Computed values

CH2CCHCCH2 adsorbed at the (011) face of PtSi with Si termination (axis convention b < a < c); rev-vdW-DF2 (remark: this method missed its lab check); ΔE_form (ref. CH4(g) and H2(g)) 5.46 eV
NiCl(ads) on NiSi2(111) with Si termination; optB88-vdW//rev-vdW-DF2 (remark: the same calculation in rev-vdW-DF2 missed its lab check); formation energy referenced to solid Ni and gas-phase HCl and H2 -1.36 eV
amorphous indium zinc oxide (1:1 In:Zn) with one O replaced by F, at an O site originally bonded to Zn at 1.96 Å, In at 2.09 Å, In at 2.14 Å, Zn at 2.22 Å, Fermi level at the conduction band minimum, against ½F2 and ½O2; HSE06 (remark: a learned potential made the glass; not checked against measurements; one site in one model); E_form, charge state +1 -1.60 eV
interstitial oxygen in amorphous indium gallium oxide (In:Ga = 3:1), εF at the CBM, chemical potential from ½O2, site with a peroxo group for q = 0, binding Ga (1.96 Å) and In (2.20 Å) through one O, Ga (1.88 Å) and In (2.56 Å) through the other; HISS (remark: a learned potential made the glass; not checked against measurements, and a related check on crystals missed; a single hole may be bound too weakly; one site in one model); E_form, charge state -1 0.14 eV
BO adsorbed on Ir(111); r2SCAN+rVV10//rev-vdW-DF2 (remark: the same calculation in rev-vdW-DF2 missed its lab check); E_form (ref. BH3(g), H2O(g), H2(g)) -2.09 eV
O interstitial in amorphous In-Ga-Zn-O (In:Ga:Zn = 2:3:1), site with a peroxide configuration at q = 0, one O bonded to two In (2.10, 2.13 Å), the other to Ga (1.91 Å) and In (2.33 Å), EF at the CBM, referenced to ½O2; HISS (remark: a learned potential made the glass; not checked against measurements, and a related check on crystals missed; a single hole may be bound too weakly; one site in one model; a lower form of another sort isn't counted); E_form, charge state -1 0.23 eV
Ta(HI)(NH) adsorbed on N-terminated ε-TaN(10-11); r2SCAN+rVV10//rev-vdW-DF2 (remark: the same calculation in rev-vdW-DF2 missed its lab check); E_f (vs. Ta(s), HI(g), NH3(g), H2(g)) -1.54 eV
SiBr2Cl(ads) on the mixed Sc–Si termination of ScSi(010) (unit cell edges c < a < b); RPBE//rev-vdW-DF2 (remark: the same calculation in rev-vdW-DF2 missed its lab check; the program warned about an electronic state; some starts fell apart, so it may be short-lived); formation energy (gas-phase reference states: HCl, SiH4, HBr, H2) -3.73 eV
CH3CH2C(O)CCCHCHC on the (321) surface of molybdenum; optB88-vdW//rev-vdW-DF2 (remark: the same calculation in rev-vdW-DF2 missed its lab check); E_form (ref. CH4(g), H2O(g), H2(g)) 5.16 eV
CCC adsorbed on Ru(0001); r2SCAN+rVV10//rev-vdW-DF2 (remark: the same calculation in rev-vdW-DF2 missed its lab check); ΔE_form (ref. CH4(g) and H2(g)) 4.67 eV
amorphous InGaZnO4 (quenching rate = 270 K/ps) with one O atom replaced by N, O position with first-shell Zn at 1.87, 1.98 Å and In at 2.08, 2.22 Å in the undefected host, EF at the CB minimum, (1/2)N2 and (1/2)O2 as energy references; r2SCAN (remark: a learned potential made the glass; not checked against measurements, and a related check on crystals missed; one site in one model; includes a lasting rearrangement of the glass); E_form, charge state +1 5.14 eV
Rh(CH3NC(CH3)NCH2) adsorbed on Al/Rh-terminated RhAl(110); optB88-vdW//rev-vdW-DF2 (remark: the same calculation in rev-vdW-DF2 missed its lab check); E_f (vs. Rh(s), CH4(g), NH3(g), H2(g)) 4.36 eV
CH2NH2 adsorbed on Si-terminated ZrSi2(021) (axes c < a < b); r2SCAN+rVV10//rev-vdW-DF2 (remark: the same calculation in rev-vdW-DF2 missed its lab check); E_form (ref. CH4(g), NH3(g), H2(g)) -0.14 eV
O vacancy near the interface of SiO2 deposited on the polar faces of GaN, GaN(000-1)/a-SiO2, N face, interface 2, 2.7 Å into a-SiO2, site coordinated by 2 Si, Fermi energy at the GaN valence-band edge, vs. O2 molecules; r2SCAN (remark: one site in one model; not checked against measurements); E_form(q = +1) 3.90 eV; E_form(q = 0) 5.85 eV
an interstitial H2 molecule in amorphous In-Ga-Zn oxide (In:Ga:Zn = 1:2:1), mean over sites beside voids, Fermi level at the conduction band minimum, against H2 gas; DD-PBE0 (remark: a learned potential made the glass; not checked against measurements); E_f(intact H2, q = 0) 0.19 eV
interstitial fluorine in amorphous gallium zinc oxide (Ga:Zn = 1:5), site occupied as fluoride at defect charge -1, Zn cations 2.02, 2.04 and 2.37 Å from F, electron chemical potential at the CBM, ½F2 reference state; HSE06 (relaxed in HSE06) (remark: a learned potential made the glass; not checked against measurements; one site in one model; includes a lasting rearrangement of the glass); E_form, charge state -1 -3.43 eV
O2 molecule at an interstitial site in amorphous InGaZnO with an In:Ga:Zn ratio of 2:1:3, at a site beside a void where it rests at charge 0 as a triplet O2 molecule, with O bonded to Zn at 2.29 Å, and O bonded to In at 2.55 Å, Fermi level at the conduction band minimum, against O2 gas; HISS (remark: a learned potential made the glass; not checked against measurements, and a related check on crystals missed; without dispersion; one site in one model); E_form, charge state 0 2.51 eV; E_form, charge state -1 0.89 eV
W(CH3)F5 adsorbed on W(110); RPBE//rev-vdW-DF2 (remark: the same calculation in rev-vdW-DF2 missed its lab check; some starts fell apart, so it may be short-lived); E_f (vs. W(s), CH4(g), HF(g), H2(g)) -1.38 eV
amorphous indium gallium oxide (2:1 In:Ga) with one O replaced by Cl, oxygen position formerly bound to gallium (1.85 Å) and indium (2.07, 2.11 Å), electron chemical potential at the CBM, atomic references ½Cl2 and ½O2; r2SCAN (remark: a learned potential made the glass; not checked against measurements; one site in one model; may include the glass's own relaxation; in a larger cell the conduction band may take its electrons); E_form, charge state -1 5.27 eV
Al(CH3CH(CH2)CH3) adsorbed on Al-terminated γ-TiAl(110); rev-vdW-DF2 (remark: this method missed its lab check); formation energy referenced to solid Al and gas-phase CH4 and H2 1.50 eV
SiH2OC(CH3)(CHC(CH3)(O)) adsorption on Co/Si-terminated CoSi2(110); r2SCAN+rVV10//rev-vdW-DF2 (remark: the same calculation in rev-vdW-DF2 missed its lab check); formation energy (gas-phase reference states: CH4, H2O, SiH4, H2) 2.70 eV
SiH3* on Si-terminated tetragonal MoSi2(112) with Mo* preadsorbed at 19.4 nm⁻², 1.24 nm² of surface per periodic cell; RPBE//rev-vdW-DF2 (remark: the same calculation in rev-vdW-DF2 missed its lab check on clean surfaces; the surface itself rearranges; an adsorbed state may be short-lived); ΔE_form (ref. SiH4(g) and H2(g)) -1.92 eV; change in adsorbate binding energy from the clean surface (positive = weakened, negative = strengthened) -1.41 eV
interstitial O2 in amorphous In-Zn-O (In:Zn = 1:3), at a site beside a void where it rests at charge 0 as a triplet O2 molecule, with O bonded to Zn at 2.23 Å, and O bonded to In at 2.48 Å, Fermi level at the conduction band minimum, against O2 gas; HSE06 (relaxed in HSE06) (remark: a learned potential made the glass; not checked against measurements, and a related check on crystals missed; without dispersion; one site in one model); E_form, charge state 0 1.92 eV; E_form, charge state -1 0.76 eV; E_form, charge state -2 0.58 eV
V_As near the interface of Al2O3 with cation-terminated In0.5Ga0.5As(001), 7.9 Å into the In0.5Ga0.5As from interface 2, the lower cation-terminated (001) face of In0.5Ga0.5As against Al2O3, at a site bonded to 2 Ga + 2 In, Fermi level at the VBM of In0.5Ga0.5As, against grey As; r2SCAN (remark: one site in one model; includes a wider rearrangement of the stack; not checked against measurements); E_form(q = -2) 4.13 eV
CH3CH2CH adsorbed at the (011) face of IrSi with Si termination (axis convention b < a < c); r2SCAN+rVV10//rev-vdW-DF2 (remark: the same calculation in rev-vdW-DF2 missed its lab check); ΔE_form (ref. CH4(g) and H2(g)) 1.81 eV
an S vacancy near the interface of h-BN on monolayer MoS2, 1.5 Å into the monolayer MoS2 from interface 2, at a site bonded to 3 Mo, Fermi level at the VBM of monolayer MoS2, against orthorhombic S8; HSE06+D3(BJ) (remark: one site in one model; includes a wider rearrangement of the stack; not converged with the cell's size; not checked against measurements); E_form(q = +1) 3.45 eV; E_form(q = 0) 3.52 eV
CH2NCH(ads) on TaSi2(10-12) with Si termination; optB88-vdW//rev-vdW-DF2 (remark: the same calculation in rev-vdW-DF2 missed its lab check; the surface itself rearranges); E_form (ref. CH4(g), NH3(g), H2(g)) 1.83 eV
interstitial O atom in the vicinity of the a-Al2O3/a-InGa3Zn2O8 interface, 2.9 Å into the amorphous Al2O3 from interface 2, bonded to 4 Al at charge +2, bonded to 3 Al at charge -2, Fermi level at the VBM of amorphous InGa3Zn2O8, against O2 molecules; HISS (remark: one site in one model; the defect moves or rebonds away from this site; not checked against measurements); E_form(q = +2) -1.65 eV
Nb(CH3)2(ads) on NbSi2(10-12) with Si termination; RPBE//rev-vdW-DF2 (remark: the same calculation in rev-vdW-DF2 missed its lab check; a bond is so stretched that an adsorbate may be little more than its pieces); formation energy referenced to solid Nb and gas-phase CH4 and H2 1.30 eV
N on O's site in amorphous In-Ga-Zn oxide (In:Ga:Zn = 5:1:6), at an O site originally bonded to Zn at 1.91 Å, Zn at 1.93 Å, Zn at 1.94 Å, Zn at 1.98 Å, Fermi level at the conduction band minimum, against ½N2 and ½O2; HSE06 (relaxed in HSE06) (remark: a learned potential made the glass; not checked against measurements, and a related check on crystals missed; one site in one model); E_form, charge state +1 6.19 eV; E_form, charge state 0 5.01 eV; E_form, charge state -1 4.18 eV
interstitial O2 in amorphous In-Zn-O (In:Zn = 1:5), at a site beside a void where it rests at charge 0 as a triplet O2 molecule, with O bonded to Zn at 2.35 Å, Zn at 2.46 Å, and O bonded to Zn at 2.43 Å, Fermi level at the conduction band minimum, against O2 gas; HSE06 (remark: a learned potential made the glass; not checked against measurements, and a related check on crystals missed; without dispersion; one site in one model); E_form, charge state 0 2.00 eV; E_form, charge state -1 1.29 eV; E_form, charge state -2 0.69 eV
Rh(PF3) on the (211) surface of rhodium; r2SCAN+rVV10//rev-vdW-DF2 (remark: the same calculation in rev-vdW-DF2 missed its lab check; some starts fell apart, so it may be short-lived; the slab's lower magnetic state isn't used); E_f (vs. Rh(s), HF(g), PH3(g), H2(g)) -3.18 eV